formula & space group & method & static birefringence Δn (IPA) & zero-frequency IPA refractive index n(0) \\
\hline
O₃SbSr & P2₁/c & r²SCAN with independent particles and HSE06's gap, at long wavelengths & 0.019 & 2.25 \\
CdRb₂Se₄Ti & Fddd & r²SCAN with independent particles and HSE06's gap, at long wavelengths & 0.108 & 2.13 \\